Within DFT (r2SCAN), La2Rh2Ga (Cmce, no. 64) is found to have an average La Bader charge of 1.31 e, an average Rh Bader charge of -1.21 e and an average Ga Bader charge of -0.20 e.

Within DFT (r2SCAN), Ta2Ru3Ge (P4/mmm, no. 123) is found to have an average Ta Bader charge of 1.22 e, an average Ru Bader charge of -0.91 e and an average Ge Bader charge of 0.28 e.

Within DFT (r2SCAN), Zn17In2 (R-3m, no. 166) is found to have an average Zn Bader charge of -0.03 e and an average In Bader charge of 0.28 e.

AgMnO3 (P-1) was studied in r2SCAN+U, where its average Ag Bader charge equals 1.01 e, its average Mn Bader charge equals 2.00 e and its average O Bader charge equals -1.00 e.

CuSnTeO6 (C2/c, no. 15) was studied in r2SCAN+U, where its average Cu Bader charge equals 1.35 e, its average Sn Bader charge equals 2.58 e, its average Te Bader charge equals 3.40 e and its average O Bader charge equals -1.22 e.

Within r2SCAN+U, NiCoP2O7 (C2) is found to have an average Ni Bader charge of 1.45 e, an average Co Bader charge of 1.50 e, an average P Bader charge of 3.91 e and an average O Bader charge of -1.54 e.

Within DFT (r2SCAN), Mn4AuGaN2 (P-6m2, no. 187) is found to have an average Mn Bader charge of 1.08 e, an average Au Bader charge of -0.71 e, an average Ga Bader charge of -0.41 e and an average N Bader charge of -1.60 e.

AgCrF6 (P-1, no. 2) was studied in r2SCAN+U+rVV10, where its average Ag Bader charge equals 1.34 e, its average Cr Bader charge equals 2.34 e and its average F Bader charge equals -0.61 e.

Sc6Ir7Ga16 (Fm-3m, no. 225) was studied in DFT (r2SCAN), where its average Sc Bader charge equals 1.52 e, its average Ir Bader charge equals -1.66 e and its average Ga Bader charge equals 0.16 e.

Within DFT (r2SCAN), κ-aluminum fluoride is found to have an average Al Bader charge of 2.66 e and an average F Bader charge of -0.89 e.

Ba3Pd4Bi2As2 (P-3m1, no. 164) was studied in r2SCAN+rVV10, where its average Ba Bader charge equals 1.28 e, its average Pd Bader charge equals -0.50 e, its average Bi Bader charge equals -0.02 e and its average As Bader charge equals -0.90 e.

Within r2SCAN+U, Rb2NpW3O12 (R-3m, no. 166) is found to have an average Rb Bader charge of 0.92 e, an average Np Bader charge of 2.62 e, an average W Bader charge of 3.26 e and an average O Bader charge of -1.19 e.

YCrTeO6 (P-31c, no. 163) was studied in r2SCAN+U, where its average Y Bader charge equals 2.36 e, its average Cr Bader charge equals 1.89 e, its average Te Bader charge equals 3.44 e and its average O Bader charge equals -1.28 e.

Within r2SCAN+rVV10, Tl3IF2 (P21/m, no. 11) is found to have an average Tl Bader charge of 0.73 e, an average I Bader charge of -0.62 e and an average F Bader charge of -0.79 e.

LuCuOS (P4/nmm, no. 129) was studied in DFT (r2SCAN), where its average Lu Bader charge equals 2.14 e, its average Cu Bader charge equals 0.42 e, its average O Bader charge equals -1.39 e and its average S Bader charge equals -1.17 e.

Rb7Fe2O8 (P21/c, no. 14) was studied in r2SCAN+U, where its average Rb Bader charge equals 0.84 e, its average Fe Bader charge equals 1.77 e and its average O Bader charge equals -1.18 e.